r2SCAN meta-GGA predicts that Mo₈Nb₁₄Pd₇S₃₂Se₈ (R3m) has a formation energy of -1.0 eV/atom.
r2SCAN meta-GGA predicts that O₁₅Sr₅Ta₄ (P3̄m1) has a formation energy of -3.3 eV/atom.
r2SCAN meta-GGA predicts that TiRuTe (F-43m) has a formation energy of -0.7 eV/atom.
r2SCAN meta-GGA gives Al₈HfNi₁₀Zn (I4/m) a formation energy of -0.6 eV/atom.
r2SCAN meta-GGA gives BaN₅Zr₄ (C2/m) a formation energy of -1.6 eV/atom.
r2SCAN+rVV10 gives Na₄Se₃TeTi (P2₁) a formation energy of -1.3 eV/atom.
r2SCAN+rVV10 predicts that F₂₄Ga₄Li₆PbZn (P312) has a formation energy of -2.9 eV/atom.
r2SCAN meta-GGA predicts that alpha-BaZr(PO4)2 (C2/m) has a formation energy of -3.1 eV/atom.
r2SCAN meta-GGA predicts that FeAlSi (I4mm) has a formation energy of -0.2 eV/atom.
r2SCAN meta-GGA predicts that Pd4S (P-421c) has a formation energy of -0.2 eV/atom. Experimentally, Pd4S (P-421c) has a formation enthalpy of -67 kJ/mol (298 K).
r2SCAN meta-GGA predicts that F₂ORu (Cmmm) has a formation energy of -1.6 eV/atom.
r2SCAN meta-GGA gives Ge₂Sb₂TiW (P4mm) a formation energy of -0.1 eV/atom.
r2SCAN meta-GGA predicts that PrOsSi (I41md) has a formation energy of -0.5 eV/atom.
r2SCAN meta-GGA gives Ir₃Sb₄U₃ (I4̄3d) a formation energy of -0.7 eV/atom.
r2SCAN+rVV10 predicts that Al₄F₃₀In₄MgNi (P1̄) has a formation energy of -3.2 eV/atom.
r2SCAN meta-GGA gives BiLa₃Pt₈ (R3m) a formation energy of -1.0 eV/atom.
r2SCAN meta-GGA predicts that BaNO₅ScSrW (Imm2) has a formation energy of -2.9 eV/atom.
r2SCAN meta-GGA gives CuNiO₂ (I4₁/amd) a formation energy of -0.9 eV/atom.
r2SCAN meta-GGA predicts that La3Ni2PtAl3 (P-62m) has a formation energy of -0.7 eV/atom.
r2SCAN meta-GGA gives AcGe₃Ti (P6₃/mmc) a formation energy of -0.7 eV/atom.
r2SCAN+rVV10 gives YSc3Zr10O26 (P-1) a formation energy of -3.8 eV/atom.
r2SCAN meta-GGA predicts that FeMo₃S₄ (P1̄) has a formation energy of -0.7 eV/atom.
r2SCAN meta-GGA gives Ti2FeRh (Fm-3m) a formation energy of -0.5 eV/atom.
r2SCAN meta-GGA gives Ho3Ni6Ge2 (Im-3m) a formation energy of -0.6 eV/atom.
r2SCAN meta-GGA gives SiTiZr (I4/mmm) a formation energy of -0.8 eV/atom.
r2SCAN+rVV10 predicts that BeNiO3 (C2/m) has a formation energy of -1.7 eV/atom.
r2SCAN meta-GGA gives GaSi₅Ta₃ (C2) a formation energy of -0.4 eV/atom.
r2SCAN meta-GGA predicts that Ba₂CaH₆ (Fm3̄m) has a formation energy of -0.5 eV/atom.
r2SCAN+D4 predicts that Sc6TaTe7I7 (P3) has a formation energy of -1.3 eV/atom.
r2SCAN meta-GGA gives HfO₆Sn₄ (P4̄2₁c) a formation energy of -2.0 eV/atom.
r2SCAN meta-GGA predicts that WNiPt (Ama2) has a formation energy of -0.2 eV/atom.
HSE06 hybrid DFT predicts that B3 OZn has a formation energy of -1.5 eV/atom. When OZn (P63mc) is measured, the formation enthalpy is -83.17 kcal/mol (powder, 298 K, inactive, BET 0.5 m2/g).